{"formula": "CH2C(C)CH adsorbed on Ru(0001) already carrying 3.9 O adatoms per square nanometre", "case": "supercell area of 1.02 nm²", "xc": "rev-vdW-DF2", "nearest-neighbour C_ads–Ru_surf distance [angstrom]": 1.95, "longest C-C bond length in the adsorbate [angstrom]": 1.49, "maximum C-H bond length within the adsorbate [angstrom]": 1.10}